First-principles data

Ga₆AlN₂As₅ (Cm), -3.6% uniaxial deformation along [010]; DFT (PBEsol); energy relative to the unstrained cell 9.958 meV/atom; uniaxial stress, positive in tension -4.834 GPa
Ni₁₀HgAu (C2/m), +6.75% shear, axes [010] and [100]; DFT (r2SCAN) (remark: doubtful); energy relative to the unstrained cell 19.41 meV/atom; shear stress 7.714 GPa